DFT results

We ran GGA-PBEsol on AgNaCl$_{2}$ (R-3m) and found that its lowest optical phonon frequency at Γ (imaginary shown as negative) is 86.29 1/cm, its mean clamped-ion dielectric constant is 3.572, its static refractive index n(0) averaged over directions is 1.890 and its signed birefringence (n$_{ε}$ − n$_{ω}$) is -0.080.

When Lu$_{2}$Ru$_{3}$Si$_{5}$ (Ibam) is calculated with GGA-PBE (remark: without LO-TO splitting), the top zone-centre optical mode is 459 1/cm.

We ran GGA-PBEsol on Zn2NF (R3m) and found that its mass density is 5.119 g cm⁻³, its average distance from each atom to its closest neighbor is 1.962 angstrom, its lattice constant a is 3.333 angstrom, its lattice constant c is 16.57 angstrom and its first-shell ⟨d⟩ at the Zn site is 1.931 angstrom.

When IrPd$_{7}$Ge$_{2}$Si$_{6}$ (Pm) is calculated with GGA-PBEsol, the DOS near E$_{F}$ (about ±0.4 eV) is 0.270 states/eV per atom.